Simulation summary

- amorphous indium gallium oxide with an atomic In:Ga ratio of 2:1, Ga atom (neighbours O at 1.82, 1.85 and 1.86 Å; H at 1.57 Å; nearest metal Ga at 3.14 Å; 1.57 Å from the defect) at an O vacancy holding one H (charge -1; as H on metal; the missing O was bonded to 1 In and 2 Ga; nearest metals In at 1.7 Å, Ga at 1.9 Å, Ga at 2.4 Å, In at 3.2 Å and Ga at 3.4 Å): HSE06 on r²SCAN geometries (remark: such values missed their lab check; a learned potential made the glass; it may ionize in a larger cell; metals trap two of the electrons, and in HSE06 such forms are almost never as stable as charge +1) ⁷¹Ga NMR quadrupolar coupling parameter C_Q 8.2 MHz, quadrupole asymmetry parameter η 0.45
- amorphous gallium zinc oxide with an atomic Ga:Zn ratio of 5:1, Ga atom (bonded to 4 O; 3.74 Å from the defect) at interstitial H (charge -1; as a hydroxyl; nearest metals Zn at 2.5 Å, Ga at 2.5 Å, Ga at 2.6 Å, Ga at 2.6 Å and Ga at 2.8 Å): LAK on r²SCAN geometries (remark: such values missed their lab check; a learned potential made the glass; metals trap two of the electrons) ⁷¹Ga NMR quadrupolar coupling parameter C_Q -17.6 MHz